Computed values

Pd at the Σ19 (116)[1-10] symmetric tilt grain boundary in bcc Mo, one solute atom per 0.61 nm² | PBEsol (remark: only its sign in r2SCAN was checked against measurements) | Rice-Wang change in the work of separation per solute atom (negative if embrittling) (solute at its most stable site on either fracture surface): -0.73 eV
P at the fcc Cu Σ13 (510)[001] symmetric tilt boundary, A = 0.98 nm² per solute | RPBE (remark: only its sign in r2SCAN was checked against measurements) | Rice-Wang change in the work of separation per solute atom (negative if embrittling) (solute at its most stable site on either fracture surface): -0.64 eV